First-principles data

## a free-standing (100) film of 6 cation layers cut from polar orthorhombic (Pca21) HfO2, polar axis c, 1×2 cell, bare
HSE06 on r²SCAN+rVV10 geometries results
remark: not checked against measurements
γ_surf (mean of both faces): 1.5 J m⁻²
energy with respect to the bulk monoclinic (P21/c) phase: 473.5 meV per cation
E_rel of the parent crystal (reference: bulk monoclinic P21/c): 72.4 meV per cation
size of the vacuum-level shift from one face to the other: 0.00 eV

## a free-standing (-101) film of 8 cation layers cut from monoclinic (P21/c) ZrO2, 1×2 cell, bare
LDA on r²SCAN+rVV10 geometries results
remark: not checked against measurements
γ_surf (mean of both faces): 1.5 J m⁻²
energy with respect to the bulk monoclinic (P21/c) phase: 419.0 meV per cation
size of the vacuum-level shift from one face to the other: 0.00 eV